Computed values

Sn₆Pd₄Y (space group I4̄2m) by DFT (r2SCAN) → electric field gradient V_zz at Y 3.23 ×10²¹ V/m², Y quadrupolar asymmetry parameter η_Q 0.01, electric field gradient V_zz at Pd 1.36 ×10²¹ V/m², Pd quadrupolar asymmetry parameter η_Q 0.28, absolute value of the nuclear quadrupole coupling constant of palladium 21.8 MHz, highest Pd NQR frequency 6.43 MHz
Na₂PtSe₂O₆ (space group C2/m) by r2SCAN shifted to the HSE06 gap → n(589 nm) for E ⊥ bc 1.80, refractive index along the c axis at 589 nm 1.86, real part of the refractive index for E ∥ b at 589 nm 2.04
Zr2PtSi2 (space group C2/m) by DFT (r2SCAN) → real part of the dielectric function at 633 nm 5.0, optical dielectric constant (imaginary part, 633 nm) 21
WTeBr₉ (space group P2₁/m) by r2SCAN+U+rVV10 → electric field gradient V_zz at W 27.3 ×10²¹ V/m², W quadrupolar asymmetry parameter η_Q 0.10, electric field gradient V_zz at Te -11.9 ×10²¹ V/m², Te quadrupolar asymmetry parameter η_Q 0.02
chromium aluminium carbide (Cr₂AlC) (space group R3̄m) by DFT (r2SCAN) → chromium 3d density of states at the Fermi energy per eV per chromium atom 0.54, aluminum 3p density of states at the Fermi energy per eV per aluminum atom 0.099, carbon 2p density of states at the Fermi energy per eV per carbon atom 0.087
Mg₁₂Ba₂Ge₇ (space group P3̄) by DFT (r2SCAN) → average Bader volume of Ba 28.0 Å3, average Bader volume of Mg 7.6 Å3, average Bader volume of Ge 46.7 Å3
VFeSi (space group Amm2) by DFT (r2SCAN) → minimum iron–silicon bond distance d_min 2.29 Å, minimum vanadium–silicon bond distance d_min 2.48 Å
KIrCl6 (space group C2/c) by r2SCAN+rVV10 → cohesive energy per atom with spin-orbit coupling (SOC) 2.99 eV atom⁻¹
SnAlPd₄Mn₂ (space group R3̄m) by DFT (r2SCAN) → cell volume per atom 15 Å³/atom
Ga₃AuY₃ (space group C2/m) by DFT (r2SCAN) → B_0 82 GPa
Ga₄CrV₄ (space group I4/mmm) by DFT (r2SCAN) → electric field gradient V_zz at V 2.87 ×10²¹ V/m², V quadrupolar asymmetry parameter η_Q 0.86, absolute value of the nuclear quadrupole coupling constant of vanadium 3.60 MHz, highest V NQR frequency 0.711 MHz, electric field gradient V_zz at Cr 2.97 ×10²¹ V/m², Cr quadrupolar asymmetry parameter η_Q 0.11
monoclinic bismuth chromite by r2SCAN + spin-orbit coupling → magnetic anisotropy energy density 0.36 MJ/m³, magnetic anisotropy ΔE 0.13 meV per magnetic atom
AuBaSbTe₃ (space group P2₁/m) by r2SCAN+rVV10 → hull distance 65 meV per atom, cohesive energy 3.44 eV atom⁻¹, crystal density 7.06 g/cc, formation energy per atom including spin-orbit coupling -0.708 eV atom⁻¹
Zn₃CuFe (space group P2₁/m) by DFT (r2SCAN) → number of electrons in occupied 3d states per Fe atom 6.9, Fe 3d-band center vs. E_F (occupied states) -2.64 eV, number of electrons in occupied 3d states per Cu atom 9.8, Cu 3d-band center vs. E_F (occupied states) -3.44 eV, number of electrons in occupied 3d states per Zn atom 10, Zn 3d-band center vs. E_F (occupied states) -7.76 eV
GaAgFe (space group P4/nmm) by DFT (r2SCAN) → real part of the dielectric function at 633 nm -1.8, optical dielectric constant (imaginary part, 633 nm) 17
Cs2PuO4 (space group I4/mmm) by DFT (r2SCAN) → formation enthalpy -2.5 eV atom⁻¹